interface of ZnTe with MgS on Zn0.5625Cd0.4375Se(110) / HSE06+SOC / conduction-band offset (MgS minus ZnTe): -0.346 eV / valence-band offset (ZnTe minus MgS): 2.54 eV / theoretical Eg(ZnTe): 1.84 eV / theoretical Eg(MgS): 4.03 eV
Mn3Co4Al (space group Im-3m) / r2SCAN / D_calc: 7.79 g/cm3 / E_coh: 4.26 eV/atom / total density of states (TDOS) at EF: 0.511 per eV per atom
Ca2Ta2O7(100)/cubic C(100) interface / r²SCAN+rVV10 / shortest distance across the interface: 1.24 angstrom
interface of Ge with Ge0.5625Si0.4375 on Ge0.5625Si0.4375(110) / HSE06+SOC / conduction-band offset (Ge0.5625Si0.4375 minus Ge): -0.0614 eV / valence-band offset (Ge minus Ge0.5625Si0.4375): 0.464 eV / theoretical Eg(Ge): 0.578 eV / theoretical Eg(Si0.4375Ge0.5625): 0.981 eV
Zr18Mo8B3 (space group C2/m) / r2SCAN / bulk modulus K: 136 GPa
Li2O(111)/Mg2PN3(100) / r²SCAN+rVV10 with HSE06 band edges / valence-band offset (Li2O minus Mg2PN3): -1.79 eV / conduction-band offset (Li2O minus Mg2PN3): -0.277 eV
monolayer ZrSe2 on Pt(111) / r²SCAN+rVV10 (remark: the sheet didn't stay whole) / unrelaxed W_sep: 1.37 J/m^2 / monolayer–substrate separation: 2.41 angstrom / WF of the contact: 5.83 eV / VL shift on addition of the two-dimensional layer: -0.710 eV
P-3c1 Mg4Nb2O9(0001) on P63/mmc InSe(0001) / r²SCAN+rVV10 with HSE06 band edges / valence-band offset (Mg4Nb2O9 minus InSe): -1.46 eV / conduction-band offset (Mg4Nb2O9 minus InSe): 2.66 eV